DFT results

HSE06 predicts that ordered K0.75Na0.25F [Pm-3m] has a calculated least direct gap of 7.74 eV, a density of 2.49 g/cm³ and an energy above competing phases of 54 meV/atom. r²SCAN+rVV10 gives CuIn3Sb2Se2 [P-4m2] a volume of 29 Å³/atom. PBE gives CsLuCl4 [I4_1/a] a formation energy of -2.2 eV/atom. r²SCAN+U predicts that Li2MnTiO4 [C2] has a net magnetic moment of 0.0 μB/atom. r2SCAN predicts that TaNi2B2 [I4/mmm] has a density of 11.08 g/cm³, a cohesive energy of 6.48 eV/atom and a states at Fermi level of 0.409 per eV per atom. r2SCAN predicts that TbPd3Au4 [R-3m] (remark: 4f moments left out) has a net magnetic moment of 0.0 μB/atom. r²SCAN+rVV10 predicts that AgRuF4 [P2_1/c] has a density of 6.07 g/cm³, an energy above competing phases of 19 meV/atom and a cohesive energy of 3.88 eV/atom. PBE predicts that Ba3MgS4 [I-43m] has a net magnetic moment of 0.0 μB/atom. r2SCAN gives Mn5CoGa2 [P-4m2] a formation energy of -0.2 eV/atom. HSE06 predicts that AgMn2FeS4 [I-42m] has a calculated band gap of 1.8 eV. r2SCAN predicts that CaCd2Al2 [I4/mmm] has a net magnetic moment of 0.0 μB/atom. r2SCAN gives YAlB4 [Cmmm] a net magnetic moment of 0.0 μB/atom.